Computed values

With r²SCAN, we obtain for a Ni substitutional on Ru (Ni(Ru)) in RuIr [R3̄m] (substitution level 1/16) a substitutional energy of 0.27 eV.

With PBEsol, we obtain for a Hf substitutional on Ti (Hf(Ti)) (site 2 of 3) in Ti₄Nb₃Al₉ [P4/mmm] (substitution level 1/8) a substitutional energy of 0.28 eV.

With r²SCAN+rVV10, we obtain for Mn substituting for Ti in Hf2TiC3 [P-3m1] (1 in 4) (remark: doubtful: it includes the strain energy of another functional's geometry) a substitutional energy of 2.76 eV.

Calculations on a Sb substitutional on Se (Sb(Se)) in Li₄SrSe₂Br₂ [P4/mmm] (substitution level 1/8) with LDA (remark: doubtful: it includes the strain energy of another functional's geometry) yield a substitutional energy of 3.46 eV.

Calculations on a N substitutional on O (N(O)) in cubic argentous oxide (substitution level 1/8) with SevenNet-l3i5 (machine-learned potential) yield a substitutional energy of 2.88 eV.

With PBE+D3(BJ), we obtain for a Hg substitutional on Al (Hg(Al)) (site 1 of 3) in LuAl₃O₆ [R3] (substitution level 1/12) (remark: doubtful: it includes the strain energy of another functional's geometry) a substitutional energy of 8.75 eV.

With LDA, we obtain for Mn substituting for Co in CoNi2Si6 [P-3m1] (1 in 4) (remark: doubtful: it includes the strain energy of another functional's geometry) a substitutional energy of 0.98 eV.

With MACE-MPA-0 (machine-learned potential), we obtain for a S substitutional on N (S(N)) (next to 3 Al and 1 Ga) in Ga₂AlN₃ [P3m1] (substitution level 1/12) a substitutional energy of 1.94 eV.

Calculations on a Zn substitutional on In (Zn(In)) in InGa₂PAs₂ [P3m1] (substitution level 1/4) with AM05 (remark: doubtful: it includes the strain energy of another functional's geometry) yield a substitutional energy of 0.35 eV.

Calculations on a Mg substitutional on Li (Mg(Li)) (next to 2 Br and 4 Cl) in Li₂ClBr [P4/mmm] (substitution level 1/16) with PBEsol (remark: doubtful: it includes the strain energy of another functional's geometry) yield a substitutional energy of 2.79 eV.

Calculations on a P substitutional on O (P(O)) (next to 5 Ca and 1 Cd) in Ca₃CdO₄ [Cmmm] (substitution level 1/16) with PBEsol yield a substitutional energy of 6.92 eV.

Calculations on B substituting for Si in Si2N2O [Cmc21] (1 in 12) with PET-OMat-S (machine-learned potential) yield a substitutional energy of 2.06 eV.

Calculations on a B substitutional on Ge (B(Ge)) in GeSi₂N₄ [I4̄2d] (substitution level 1/4) with PBE yield a substitutional energy of 0.28 eV.

With LDA, we obtain for a Bi substitutional on Ge (Bi(Ge)) (4-fold site) in Ge₃Si₃N₈ [Imm2] (substitution level 1/6) (remark: doubtful: it includes the strain energy of another functional's geometry) a substitutional energy of 4.75 eV.

With PBE, we obtain for a Ti substitutional on Sc (Ti(Sc)) (site 3 of 3) in Sc₆InAlC₂ [P4/mmm] (substitution level 1/18) (remark: doubtful: it includes the strain energy of another functional's geometry) a substitutional energy of 0.21 eV.

Calculations on a Cl substitutional on Te (Cl(Te)) in Cd₃HgTe₄ [P4̄3m] (substitution level 1/16) with PBEsol yield a substitutional energy of 0.11 eV.

Calculations on a Ti substitutional on Y (Ti(Y)) in YSc₂N₃ [Pmmm] (substitution level 1/4) with SevenNet-0 (machine-learned potential) yield a substitutional energy of -0.25 eV.

With r²SCAN, we obtain for an Au substitutional on Ni (Au(Ni)) in PtNiCuAl₃ [R3m] (substitution level 1/4) a substitutional energy of -0.10 eV.

Calculations on Os substituting for Ru in LiRuN [P63mc] (under +1.6% of biaxial strain in the (0001) plane (on the ordered crystal's own axes), 1 in 8) with PET-OMat-S (machine-learned potential) yield a substitutional energy of 0.69 eV.

With PBEsol, we obtain for a Mo substitutional on Nb (Mo(Nb)) in YNbO₄ (yttrium orthoniobate) [P2/c] (substitution level 1/4) a substitutional energy of 3.30 eV.

Calculations on a Pb substitutional on Pt (Pb(Pt)) in PtNi₃Al₄ [C2/m] (substitution level 1/4) with PET-MAD-S 1.6 (machine-learned potential) yield a substitutional energy of 4.88 eV.

With r²SCAN, we obtain for a Ti substitutional on Sc (Ti(Sc)) in MgSc₂S₄ (magnesium scandium sulfide) [I4₁/amd] (substitution level 1/8) a substitutional energy of 1.76 eV.

With r²SCAN, we obtain for a vanadium substitutional on Mo in W₂MoSi₆ [C222] (substitution level 1/4) a substitutional energy of -0.29 eV.

With r²SCAN+D3(BJ), we obtain for N at a substitutional site (N(C)) in a sheet of C (carbon) (substitution level 1/54) (remark: doubtful) a substitutional energy of 0.54 eV.

Calculations on Bi substituting for Te in BeTe [F-43m] (1 in 16) with MACE-MPA-0 (machine-learned potential) yield a substitutional energy of 2.26 eV.

Calculations on a P substitutional on Se (P(Se)) in MoSeTe [P6̄m2] (substitution level 1/8) with r²SCAN+rVV10 (remark: doubtful: it includes the strain energy of another functional's geometry) yield a substitutional energy of 1.18 eV.

Calculations on a Pb substitutional on Ba (Pb(Ba)) in Ba₂ZrTiO₆ [Fm3̄m] (substitution level 1/8) with PBEsol yield a substitutional energy of 4.38 eV.

Calculations on Sn substituting for Al in YInScAlO6 [R3] (1 in 4) with r²SCAN+D3(BJ) (remark: doubtful: it includes the strain energy of another functional's geometry) yield a substitutional energy of 5.80 eV.

With PBE, we obtain for Cl substituting for Se (site 1 of 2) in Na2Ga2Se3 [C2/m] (1 in 12) a substitutional energy of 0.38 eV.

With SCAN, we obtain for Si substituting for Sb in GaAlSbAs [R3m] (1 in 7) (remark: doubtful: it includes the strain energy of another functional's geometry) a substitutional energy of 0.68 eV.

Calculations on C substituting for N in willemite-II Si3N4 [I-43d] (1 in 16) with PBEsol yield a substitutional energy of 3.42 eV.

Calculations on a Mg substitutional on Co (Mg(Co)) in a sheet of NbCoTe₂ (substitution level 1/8) with PBEsol yield a substitutional energy of 0.24 eV.